According to r2SCAN+rVV10, pseudomorphic Os on bare cubic TaN(100) (1 monolayer) (remark: depends on the slab's thickness, as the crystal is unstable; includes a change of the substrate itself; a soft, vacancy-free slab, unlike the real crystal; the slab's layers can slide, which moves energies by 0.2 eV) has a work function, φ of 4.45 eV, a minimum interatomic distance between the first monolayer and substrate N of 2.03 Å, a Bader partial charge per atom in the first layer of -0.37 e, an absolute Hirshfeld spin moment per atom of the top layer of 0.00 μ_B and a top-layer d-band center, ε_d − E_F of -1.13 eV.